r2SCAN+rVV10 gives CsNb6Te8 (P-3, no. 147) a net magnetic moment μ of 0.00 Bohr magnetons per atom.

DFT-r2SCAN gives Zr2Zn3Ga3 (Pmmm, no. 47) a net magnetic moment μ of 0.00 Bohr magnetons per atom.

DFT-r2SCAN predicts that CaNbO4 (P-1, no. 2) has a net magnetic moment μ of 0.00 Bohr magnetons per atom.

DFT-HSE06 predicts that Mg4Mo2O9 (C2/c, no. 15) (remark: the magnetic order is undecided) has a net magnetic moment μ of 0.13 Bohr magnetons per atom.

DFT-r2SCAN predicts that ScZr5N6 (C2/m, no. 12) has a net magnetic moment μ of 0.00 Bohr magnetons per atom.

DFT-r2SCAN predicts that Ni2NbSb (Fm-3m) has a net magnetic moment μ of 0.00 Bohr magnetons per atom.

DFT-r2SCAN gives SrIn2Sn2 (P-3m1, no. 164) a net magnetic moment μ of 0.00 Bohr magnetons per atom.

DFT-r2SCAN gives CuPtS2 (C2/m, no. 12) a net magnetic moment μ of 0.00 Bohr magnetons per atom.

DFT-HSE06 predicts that Na2MgGeO4 (I-4, no. 82) has a net magnetic moment μ of 0.00 Bohr magnetons per atom.

DFT-r2SCAN predicts that Mg4Ir7As6 (Im-3m, no. 229) has a net magnetic moment μ of 0.00 Bohr magnetons per atom.

DFT-r2SCAN gives YCuSn (P63mc) a net magnetic moment μ of 0.00 Bohr magnetons per atom.

DFT-r2SCAN predicts that HfTaC2 (R-3m, no. 166) has a net magnetic moment μ of 0.00 Bohr magnetons per atom.